First-principles data

We ran r2SCAN on an O atom (bonded to 1 Ga and 2 Zn; 3.81 Å from the defect) at interstitial H (charge -1; as a hydroxyl; nearest metals Zn at 2.5 Å, In at 2.6 Å, Zn at 2.6 Å, In at 3.0 Å and Zn at 3.0 Å) in underdense amorphous InGaZnO₄ of density 4.75 g/cm³ (remark: such values missed their lab check; a learned potential made the glass; it may ionize in a larger cell; metals trap two of the electrons, and in HSE06 such forms are almost never as stable as charge +1) and found that its C_Q (e²qQ/h) of ¹⁷O is 5.22 MHz and its electric-field-gradient (EFG) asymmetry η is 0.41.